Simulation summary

With transition-state theory on CCSD(T)//PBE0-D3(BJ), we obtain for the gas-phase reaction MoF6 + SiH4 → MoHF5 + SiH3F (remark: not checked against measurements) a log10(k_obs/s⁻¹) under pseudo-first-order conditions, 100 Pa co-reactant, 200 °C of -7.4, a log10(k_obs/s⁻¹) under pseudo-first-order conditions, 100 Pa co-reactant, 300 °C of -5.6 and a log10(k_obs/s⁻¹) under pseudo-first-order conditions, 100 Pa co-reactant, 400 °C of -4.2.